Task: estimate the GGA-PBEsol result for Si atom adsorption on the (111) surface of Cu (copper) in Fm-3m (unreconstructed vicinal (332) surface, close-packed B-type steps (triangular microfacet), terrace width 11.7 Å, one Si atom per 7.6 Å of step length) (remark: the same calculation in r2SCAN+rVV10 missed its lab check).
Answer: binding energy to the step (from its best terrace site to its best step site, positive if it gathers at steps) 0.91 eV, change in the step energy per length (on moving the Si from the terrace to the step) -121 meV/Å, log10 of the ratio of its best step site's occupancy to its best terrace site's (dilute Boltzmann estimate at 25 °C) 15.5, log10 of the ratio of its best step site's occupancy to its best terrace site's (dilute Boltzmann estimate at 200 °C) 9.7 and log10 of the ratio of its best step site's occupancy to its best terrace site's (dilute Boltzmann estimate at 400 °C) 6.8